| compound | space group | system | theory | remark | result | measured |
|---|---|---|---|---|---|---|
| SnGeSb4Te8 | Pm | neutral Te-on-Sb antisite (site 2 of 4), 28-atom cell, from the pure elements | MACE-MPA-0+D3(BJ) (machine-learned potential) | - | ΔE_f 0.57 eV | - |
| GeSiTe2Y4 | P2/m | As atom occupying a Te lattice site (site 1 of 2), 1 in 8 | PBEsol | - | near-Fermi-level density of states (DOS, window half-width ≈ 0.4 eV) 0.353 states/eV per atom | - |
| Ba2O8Zr3 | C2/m | - | MACE-MPA-0+D3(BJ) (machine-learned potential) | without LO-TO splitting | maximum zone-center phonon frequency (no LO-TO splitting) 615 cm^-1 | - |
| Sc2GeS | R-3m | (10-10) surface, 6.4 Å film | r2SCAN | - | average nearest-neighbour interatomic distance 2.571 angstrom; slab thickness between the outermost nuclei 6.652 angstrom; minimum distance between any two atoms 2.471 angstrom | - |
| zinc blende GaN | - | Ru atom occupying a Ga lattice site, 1 in 16 | HSE06 | doubtful | theoretical width of the largest electronic gap close to E_F 1.411 eV | undoped GaN (zincblende, F-43m): band gap = 3.3 eV (low temperature) |
| Ge2Ni | Fm-3m | neutral Ge-on-Ni antisite, 24-atom cell, Ni-rich | LAK | doubtful: it includes the strain energy of another functional's geometry | ΔE_f 2.92 eV | - |
| B2NP | R3m | - | r2SCAN | - | cell volume per atom 8.8 Å^3/atom | - |
| Cs2H6IrK | Fm-3m | (110)-oriented surface, 12.4 Å film | HSE06 | - | theoretical direct band gap 2.819 eV | - |
| GeO4Pb | Pnc2 | - | HSE06 | - | theoretical band gap E_g 1.45 eV | - |
| F5KZr | Immm | (001)-oriented surface, 4.6 Å film | r2SCAN | - | surface energy σ 0.19 J/m² | - |
| Al7Cr | Fm-3m | neutral Al-site vacancy (next to 10 Al and 2 Cr), 32-atom cell, Al-rich | AM05 | doubtful: it includes the strain energy of another functional's geometry | ΔE_f 1.21 eV | - |
| LaAu2ZnAl2 | P-3m1 | (11-20) surface, 8.8 Å film | v2-sregTM | - | vacuum work function 4.01 eV | - |
| ordered NiBr1.5Cl0.5 | P1 | - | r2SCAN | doubtful: it includes the strain energy of another functional's geometry | mixing enthalpy with respect to P21/c NiCl2 and P21/c NiBr2 2.210 meV/atom | - |
| C2HfN2Nb3 | Cm | (010)-oriented surface, 7.7 Å film | PET-MAD-S 1.6 (machine-learned potential) | - | surface energy σ 3.18 J/m² | - |
| MoTa4 | - | (001) slab, about 8 Å thick ({100} on the underlying cubic axes) | PBEsol | - | vacuum work function 4.01 eV | - |
| IS8Se18 | C2 | middle pair | BEEF-vdW | doubtful: it includes the strain energy of another functional's geometry | pairwise interaction energy ΔE_int (positive = repulsive) -0.375 eV | - |